We ran r2SCAN meta-GGA on Li on Al's site next to Sc on Al's site in wurtzite AlN [P63mc] (charge -2, atom: N with 2 Al at 1.80 Å, 1 Sc at 1.96 Å and 1 Li at 2.05 Å, 2.0 Å from the defect) and found that its Bader charge of N (ground state) is -2.15 e and its change in the Bader charge of N (from the perfect crystal) is 0.25 e.